Calculated properties

clean hexagonal La₂O₃(0001) slab, ordered monolayer of the carboxylic acid C5H10O2 (R-COOH → RCOO* + H*, R = butyl, H* on a surface anion), 2.99 molecules/nm², 2 per cell by BEEF-vdW on rev-vdW-DF2 geometries (remark: not checked against measurements; includes a rearrangement of the surface) => reaction energy per molecule (from the uncoated surface and the gas, negative if favourable) -1.80 eV
amorphous oxide with a metal composition of In:Ga:Zn = 1:3:2, Zn atom (bonded to 4 O at 1.94 to 2.04 Å), defect-free, melt-quenched sample 8 by LAK on r²SCAN geometries (remark: such values missed their lab check; a learned potential made the glass) => quadrupole coupling C_Q of ⁶⁷Zn 14.5 MHz